{"compound": "BaCaNiF₇", "space_group": "#14", "method": "r²SCAN+U", "m*_h,a [mₑ]": 8.9}
{"compound": "K₂VPN₄", "space_group": "#82", "method": "r2SCAN", "volume [Å3/atom]": 14}
{"compound": "Pt₂FeAl", "space_group": "#47", "method": "r2SCAN", "number of electrons in occupied 5d states per Pt atom": 9.0, "Pt 5d-band center vs. E_F (occupied states) [eV]": -4.31, "number of electrons in occupied 3d states per Fe atom": 6.5, "Fe 3d-band center vs. E_F (occupied states) [eV]": -3.60, "number of electrons in occupied 3p states per Al atom": 2.4, "Al 3p-band center vs. E_F (occupied states) [eV]": -5.08}
{"compound": "CsTmBeSe₃", "space_group": "#11", "method": "r²SCAN+rVV10", "CBM effective mass [mₑ]": 0.54}
{"compound": "Sc₄Rh₃Au", "space_group": "#47", "method": "r2SCAN", "C11 [GPa]": 214, "C12 [GPa]": 103, "C13 [GPa]": 106, "C22 [GPa]": 213, "C23 [GPa]": 98.7, "C33 [GPa]": 216}
{"compound": "Sc₄SeS₃", "space_group": "#65", "method": "r2SCAN", "reflectance dip wavelength [nm]": 410, "dip reflectance [%]": 5}
{"compound": "LiTbGe", "space_group": "#189", "method": "r2SCAN", "R(450 nm) [%]": 53, "R(550 nm) [%]": 49, "R(633 nm) [%]": 50, "R(650 nm) [%]": 50}
{"compound": "Ni7ZnSb2As2", "space_group": "I4/mmm", "method": "r2SCAN", "number of electrons in occupied 3d states per Ni atom": 8.9, "Ni 3d-band center vs. E_F (occupied states) [eV]": -1.90, "number of electrons in occupied 3d states per Zn atom": 10, "Zn 3d-band center vs. E_F (occupied states) [eV]": -6.98, "number of electrons in occupied 5s states per Sb atom": 1.8, "Sb 5s-band center vs. E_F (occupied states) [eV]": -9.57}